First-principles data

Compound & System & Method & Remark & Harmonic vibrational wavenumber ν̃ [cm^-1] \\
\hline
amorphous SiO$_{2}$ surface with 4.1 OH groups per nm² & band of the bend of OH bonded to Ru and Si (mixed with the bend of OH bonded to Si; one mode per cell) at the reacting site before the step O-H* + O-Ru(EtCp)* → (O)2Ru* + EtCpH (earlier: Ru(EtCp)(dmpd) binds at O-H and loses dmpd as Hdmpd; dmpd = 2,4-dimethylpentadienyl), 1.5 nm² cell & PBEsol & such values missed their lab check in r2SCAN+rVV10; one small patch, and a learned potential made the glass & 1088 \\